When VRuRhPt [Pmmm, orthorhombic] is calculated with r²SCAN, the energy of formation is -0.4 eV per atom.
We ran r²SCAN on LaCoAl6 [P4/mmm, tetragonal] and found that its energy of formation is -0.4 eV per atom.
We ran r²SCAN on Ca6Ag5Sb [Immm, orthorhombic] and found that its energy of formation is -0.4 eV per atom.
When PbGa2Se2S2 [Cccm, orthorhombic] is calculated with r2SCAN+rVV10, the energy of formation is -0.7 eV per atom.
We ran r2SCAN+U on PbCdCoO4 [Imma, orthorhombic] and found that its energy of formation is -1.2 eV per atom.
We ran r²SCAN on YU3P4 [Cmmm, orthorhombic] and found that its energy of formation is -1.5 eV per atom.
We ran r²SCAN on RbCoH3 [P6_3/mmc, hexagonal] and found that its energy of formation is -0.2 eV per atom.
We ran r²SCAN on Ta4NbCr [P4/mmm] and found that its energy of formation is 0.1 eV per atom.
When K8Li3Cr4O16 [P1, triclinic] is calculated with r2SCAN+U, the energy of formation is -2.0 eV per atom.
When AcTiO3Cl [C2/m, monoclinic] is calculated with r²SCAN, the energy of formation is -3.4 eV per atom.
We ran r2SCAN+rVV10 on LaCuSe2 [P21/c] and found that its energy of formation is -1.5 eV per atom.
We ran r²SCAN on HfZr3C2Sb2 [P3m1, trigonal] and found that its energy of formation is -0.9 eV per atom.